Calculated properties

Within PBE+D3(BJ), WSSe (space group P-3m1) (+2.4% biaxial strain in the (0001) plane, other dimensions held) is found to have a mean distance to the nearest neighbour of 2.469 Å, a shortest distance from S to its first shell of neighbours of 2.431 Å and a longest distance from S to its first shell of neighbours of 2.431 Å.
Within optB88-vdW, a sheet of HfZrSiGeTe8 (+1% uniaxial strain along a shortest lattice vector) is found to have a hole mass (harmonic mean over directions) of 0.229 m_e.